DFT-HSE06 gives Ru on Mo's site in 2H-MoS2 (P63/mmc) (remark: less sure for a partly filled d or f shell; a lower state may be missing) a (0/-) acceptor level above the valence band of 1.21 eV and a (0/-) acceptor level below the conduction band of 0.24 eV.

rev-vdW-DF2 gives MoHCl4 adsorbed on the Mo(110) surface (remark: some starts fell apart, so it may be short-lived) a q_ads (Bader) of -1.77 e, an adsorption-induced work function change at a coverage of one adsorbate per 1.12 nm² of 0.15 eV and a largest harmonic frequency of the adsorbed species of 1683 1/cm.